Computed values

r2SCAN meta-GGA gives the molybdenum-carbon pair (Mo_W–C_S) in 2H-WS₂ (space group P6₃/mmc) (2H polytype, experimental lattice constants, charge state 0) (remark: such values missed their lab check, which had only other elements) an initial-state S 2p binding-energy shift from the perfect crystal (one atom 2.3 Å from the defect's centre) of -0.05 eV, an initial-state W 4f binding-energy shift from the perfect crystal (mean over 2 atoms 2.4 Å from the defect's centre) of -0.21 eV, an initial-state S 2p binding-energy shift from the perfect crystal (mean over 2 atoms 2.6 Å from the defect's centre) of -0.08 eV, an initial-state S 2p binding-energy shift from the perfect crystal (mean over 2 atoms 3.2 Å from the defect's centre) of -0.10 eV, an initial-state W 4f binding-energy shift from the perfect crystal (mean over 2 atoms 3.3 Å from the defect's centre) of -0.04 eV and an initial-state S 2p binding-energy shift from the perfect crystal (one atom 3.4 Å from the defect's centre) of -0.04 eV.